We ran r²SCAN+rVV10 on a (112̄0) slab of Ni₂BaGe (R3̄m) (8.2 Å thick layer) and found that its surface formation energy is 1.19 J/m2.
When a (100) slab of VAgF₆ (C2/m) (7.8 Å thick layer) is calculated with PBEsol, the surface formation energy is 0.08 J/m2.
We ran PET-OMAD-S (machine-learned potential) on the (10-10) surface of LaScNi2Sn2 (P-3m1) (7.6 Å film) and found that its surface formation energy is 1.45 J/m2.
When the (111) surface of Pd3Ag (Pm-3m) (9.0 Å film) is calculated with r2SCAN, the surface formation energy is 1.37 J/m2.
We ran PBEsol on the (100) surface of YFePdSi2 (I-4m2) (7.9 Å film) and found that its surface formation energy is 2.06 J/m2.
When a (100) slab of tetragonal KBH₄ (11.6 Å thick layer) is calculated with LAK (remark: doubtful: it includes the strain energy of another functional's geometry), the surface formation energy is 0.29 J/m2.
We ran r²SCAN+SOC on a (110) slab of AlMoTaTi (P4mm) (11.5 Å thick layer) (remark: doubtful: it includes the strain energy of another functional's geometry) and found that its surface formation energy is 2.35 J/m2.
When the (100) surface of GaAl2N3 (I-4m2) (6.3 Å film) is calculated with PBEsol, the surface formation energy is 2.24 J/m2.
When a (010) slab of AcCN₂F (P2₁/m) (8.2 Å thick layer) is calculated with r2SCAN, the surface formation energy is 0.73 J/m2.
When a (112̄0) slab of Cu₃AgNi (R3m) (6.5 Å thick layer) is calculated with PET-OMat-S (machine-learned potential), the surface formation energy is 1.39 J/m2.
When a (100) slab of CoBaSi (P4/nmm) (3.9 Å thick layer) is calculated with r2SCAN, the surface formation energy is 0.96 J/m2.
We ran MACE-MPA-0 (machine-learned potential) on the (010) surface of Ni3CuSn3 (Cm) (4.0 Å film) and found that its surface formation energy is 0.86 J/m2.
When a (001) slab of AlCuTi₂ (P2₁/m) (15.0 Å thick layer) is calculated with r2SCAN, the surface formation energy is 2.56 J/m2.
When a (101) slab of Ru₂Ta (I4₁/amd) (7.6 Å thick layer) is calculated with PBEsol, the surface formation energy is 3.31 J/m2.
When a (001) slab of Mo₈W₃Ta (Immm) (4.7 Å thick layer) is calculated with MS-B86bl (remark: doubtful: it includes the strain energy of another functional's geometry), the surface formation energy is 3.72 J/m2.
When a (110) slab of BiIn (I4/m) (8.5 Å thick layer) is calculated with LDA, the surface formation energy is 0.49 J/m2.